Within PBE0-D3(BJ), the gas-phase reaction Ge(nPr)4 → GeH(nPr)3 + propene is found to have a magnitude of the transition state's imaginary frequency of 946 cm-1, a C-H distance in the transition state (breaking bond) of 1.374 Å, a Ge-C distance in the transition state (breaking bond) of 2.437 Å and a Ge-H distance in the transition state (forming bond) of 1.726 Å.
Within PBE0-D3(BJ), the gas-phase reaction Al(N(CH3)2)2Cp → Al(CH3NCH2)Cp + HN(CH3)2 is found to have a magnitude of the transition state's imaginary frequency of 1263 cm-1, a C-H distance in the transition state (breaking bond) of 1.555 Å, a Al-N distance in the transition state (breaking bond) of 1.943 Å and a N-H distance in the transition state (forming bond) of 1.232 Å.
the gas-phase reaction S(OiPr)2 → SH(OiPr) + Me2CO was studied in PBE0-D3(BJ), where its magnitude of the transition state's imaginary frequency equals 458 cm-1, its C-H distance in the transition state (breaking bond) equals 1.298 Å, its S-O distance in the transition state (breaking bond) equals 2.080 Å and its S-H distance in the transition state (forming bond) equals 1.672 Å.
the gas-phase reaction WHF5 → WF4 + HF was studied in PBE0-D3(BJ), where its magnitude of the transition state's imaginary frequency equals 914 cm-1, its W-H distance in the transition state (breaking bond) equals 1.817 Å, its W-F distance in the transition state (breaking bond) equals 2.158 Å and its F-H distance in the transition state (forming bond) equals 1.146 Å.
the gas-phase reaction ZnMe(NEt2) → ZnHMe + EtN=CHMe was studied in PBE0-D3(BJ), where its magnitude of the transition state's imaginary frequency equals 658 cm-1, its C-H distance in the transition state (breaking bond) equals 1.620 Å, its Zn-N distance in the transition state (breaking bond) equals 2.066 Å and its Zn-H distance in the transition state (forming bond) equals 1.682 Å.
the gas-phase reaction AlH2(SMe) → AlH + MeSH was studied in PBE0-D3(BJ), where its magnitude of the transition state's imaginary frequency equals 1012 cm-1, its Al-H distance in the transition state (breaking bond) equals 1.692 Å, its Al-S distance in the transition state (breaking bond) equals 2.394 Å and its S-H distance in the transition state (forming bond) equals 1.718 Å.
Within PBE0-D3(BJ), the gas-phase reaction AlCl2(NiPr2) → AlCl2(NHiPr) + propene is found to have a magnitude of the transition state's imaginary frequency of 923 cm-1, a C-H distance in the transition state (breaking bond) of 1.754 Å, a N-C distance in the transition state (breaking bond) of 1.560 Å and a N-H distance in the transition state (forming bond) of 1.138 Å.
the gas-phase reaction Ta(iPr)F4 → TaHF4 + propene was studied in PBE0-D3(BJ), where its magnitude of the transition state's imaginary frequency equals 458 cm-1, its C-H distance in the transition state (breaking bond) equals 1.629 Å, its Ta-C distance in the transition state (breaking bond) equals 2.441 Å and its Ta-H distance in the transition state (forming bond) equals 1.807 Å.
the gas-phase reaction Ti(NEtMe)4 → TiH(NEtMe)3 + MeN=CHMe was studied in PBE0-D3(BJ), where its magnitude of the transition state's imaginary frequency equals 122 cm-1, its C-H distance in the transition state (breaking bond) equals 2.092 Å, its Ti-N distance in the transition state (breaking bond) equals 2.481 Å and its Ti-H distance in the transition state (forming bond) equals 1.782 Å.
the gas-phase reaction SeH(SMe) → Se + MeSH was studied in PBE0-D3(BJ), where its magnitude of the transition state's imaginary frequency equals 841 cm-1, its Se-H distance in the transition state (breaking bond) equals 1.818 Å, its Se-S distance in the transition state (breaking bond) equals 2.281 Å and its S-H distance in the transition state (forming bond) equals 1.461 Å.
Within PBE0-D3(BJ), the gas-phase reaction HfI4 + H2O → HfI3(OH) + HI is found to have a magnitude of the transition state's imaginary frequency of 580 cm-1, a O-H distance in the transition state (breaking bond) of 1.432 Å, a Hf-I distance in the transition state (breaking bond) of 3.263 Å, a I-H distance in the transition state (forming bond) of 1.745 Å and a Hf-O distance in the transition state (forming bond) of 1.991 Å.
Within PBE0-D3(BJ), the gas-phase reaction Si(CH3)3(N(CH3)2) → SiH(CH3)3 + CH3NCH2 is found to have a magnitude of the transition state's imaginary frequency of 652 cm-1, a C-H distance in the transition state (breaking bond) of 1.446 Å, a Si-N distance in the transition state (breaking bond) of 2.251 Å and a Si-H distance in the transition state (forming bond) of 1.656 Å.
Within PBE0-D3(BJ), the gas-phase reaction BH2OH → BHO + H2 is found to have a magnitude of the transition state's imaginary frequency of 1711 cm-1, a O-H distance in the transition state (breaking bond) of 1.365 Å, a B-H distance in the transition state (breaking bond) of 1.425 Å and a H-H distance in the transition state (forming bond) of 0.996 Å.
the gas-phase reaction Ti(C5Me5)(OMe)3 + H2O → Ti(C5Me5)(OH)(OMe)2 + MeOH was studied in PBE0-D3(BJ), where its magnitude of the transition state's imaginary frequency equals 722 cm-1, its O-H distance in the transition state (breaking bond) equals 1.164 Å, its Ti-O distance in the transition state (breaking bond) equals 2.096 Å, its O-H distance in the transition state (forming bond) equals 1.227 Å and its Ti-O distance in the transition state (forming bond) equals 2.129 Å.
Within PBE0-D3(BJ), the gas-phase reaction AlCl2(O2CH) → AlHCl2 + CO2 is found to have a magnitude of the transition state's imaginary frequency of 465 cm-1, a C-H distance in the transition state (breaking bond) of 1.750 Å, a Al-O distance in the transition state (breaking bond) of 1.929 Å and a Al-H distance in the transition state (forming bond) of 1.650 Å.
the gas-phase reaction SeH(NMe2) → Se + HNMe2 was studied in PBE0-D3(BJ), where its magnitude of the transition state's imaginary frequency equals 1482 cm-1, its Se-H distance in the transition state (breaking bond) equals 1.569 Å, its Se-N distance in the transition state (breaking bond) equals 1.986 Å and its N-H distance in the transition state (forming bond) equals 1.433 Å.
Within PBE0-D3(BJ), the gas-phase reaction Zr(NEt2)4 + HF → ZrF(NEt2)3 + HNEt2 is found to have a magnitude of the transition state's imaginary frequency of 86 cm-1, a F-H distance in the transition state (breaking bond) of 1.037 Å, a Zr-N distance in the transition state (breaking bond) of 2.162 Å, a N-H distance in the transition state (forming bond) of 1.433 Å and a Zr-F distance in the transition state (forming bond) of 3.030 Å.
Within PBE0-D3(BJ), the gas-phase reaction La(iPr-fmd)3 + H2O → La(OH)(iPr-fmd)2 + HiPr-fmd (iPr-fmd: N,N'-diisopropylformamidinato) is found to have a magnitude of the transition state's imaginary frequency of 511 cm-1, a O-H distance in the transition state (breaking bond) of 1.149 Å, a La-N distance in the transition state (breaking bond) of 3.122 Å, a N-H distance in the transition state (forming bond) of 1.343 Å and a La-O distance in the transition state (forming bond) of 2.457 Å.
Within PBE0-D3(BJ), the gas-phase reaction Ti(OtBu)4 + NH3 → Ti(NH2)(OtBu)3 + tBuOH is found to have a magnitude of the transition state's imaginary frequency of 922 cm-1, a N-H distance in the transition state (breaking bond) of 1.315 Å, a Ti-O distance in the transition state (breaking bond) of 2.174 Å, a O-H distance in the transition state (forming bond) of 1.162 Å and a Ti-N distance in the transition state (forming bond) of 2.118 Å.
the gas-phase reaction Ti(NEt2)4 → TiH(NEt2)3 + EtN=CHMe was studied in PBE0-D3(BJ), where its magnitude of the transition state's imaginary frequency equals 232 cm-1, its C-H distance in the transition state (breaking bond) equals 2.134 Å, its Ti-N distance in the transition state (breaking bond) equals 2.413 Å and its Ti-H distance in the transition state (forming bond) equals 1.811 Å.
Within PBE0-D3(BJ), the gas-phase reaction AlMe2(OMe) → AlHMe2 + HCHO is found to have a magnitude of the transition state's imaginary frequency of 324 cm-1, a C-H distance in the transition state (breaking bond) of 2.317 Å, a Al-O distance in the transition state (breaking bond) of 2.044 Å and a Al-H distance in the transition state (forming bond) of 1.645 Å.
the gas-phase reaction Pt(MeCp)Me3 + SiH4 → Pt(MeCp)HMe2 + SiH3Me was studied in PBE0-D3(BJ), where its magnitude of the transition state's imaginary frequency equals 254 cm-1, its Si-H distance in the transition state (breaking bond) equals 2.061 Å, its Pt-C distance in the transition state (breaking bond) equals 2.309 Å, its Pt-H distance in the transition state (forming bond) equals 1.639 Å and its C-Si distance in the transition state (forming bond) equals 2.118 Å.
the gas-phase reaction Hf(NMe2)4 + H2O → Hf(NMe2)3(OH) + HNMe2 was studied in PBE0-D3(BJ), where its magnitude of the transition state's imaginary frequency equals 294 cm-1, its O-H distance in the transition state (breaking bond) equals 1.081 Å, its Hf-N distance in the transition state (breaking bond) equals 2.202 Å, its N-H distance in the transition state (forming bond) equals 1.482 Å and its Hf-O distance in the transition state (forming bond) equals 2.356 Å.
the gas-phase reaction SiMeCl3 + HF → SiMeFCl2 + HCl was studied in PBE0-D3(BJ), where its magnitude of the transition state's imaginary frequency equals 302 cm-1, its F-H distance in the transition state (breaking bond) equals 1.048 Å, its Si-Cl distance in the transition state (breaking bond) equals 2.408 Å, its Cl-H distance in the transition state (forming bond) equals 1.656 Å and its Si-F distance in the transition state (forming bond) equals 1.916 Å.